Computed values

With GGA-PBEsol, we obtain for a B-on-C substitution in tetragonal MnHgC4N4Se4 (I-4, #82) (sublattice concentration 1/8) a cell spin magnetic moment of 9 μ_B and a maximum atom-resolved spin moment of 3.835 μ_B.
With r²SCAN, we obtain for the (001) surface of AuSn4Sb (C2/c) (11.8 Å film) (remark: doubtful: it includes the strain energy of another functional's geometry) a surface energy γ of 0.44 J/m².
Calculations on a Pb-on-In substitution in tetragonal CrPt6In (P4/mmm, #123) (sublattice concentration 1/4) with r²SCAN yield a lattice parameter a of 3.965 Å, a c of 7.951 Å, a ⟨d⟩ from the doped site to its 12 NNs of 2.875 Å and a relative change in volume per atom of 0.832 %.
Calculations on rhombohedral ZnAlAsSe (R3m, #160) with TASK yield a reciprocal of the direction-averaged inverse hole effective mass of 0.327 m0.